According to LDA, a (110) slab of ordered Si<sub>1.5</sub>Ge<sub>0.5</sub>C in C222<sub>1</sub> (4.6 Å thin film) has an electron affinity of 4.40 eV.
At the PBE level, the neutral sulfur vacancy (V<sub>S</sub>) (site 2 of 3) in a sheet of ZrSSe (periodic cell with 24 atoms) (remark: doubtful: the moment doesn't fit the electron count, so bands are partly filled on this k-mesh) shows a net spin moment of the cell of 1.48 μB and a largest spin moment on one atom of 0.145 μB.
At the SevenNet-l3i5+D3(BJ) (machine-learned potential) level, carbon incorporated on the nitrogen sublattice (C<sub>N</sub>) (next to 3 Sc and 3 Y) in Y<sub>2</sub>Sc<sub>3</sub>N<sub>5</sub> in C2/m (on 1 of 15 sublattice sites) shows a substitution energy of 3.42 eV.
At the PW91 level, a neutral Nb vacancy in TiNbRu2 in Fm-3m (32-atom cell) shows a density of states within about 0.4 eV of the Fermi level of 0.569 states/eV per atom.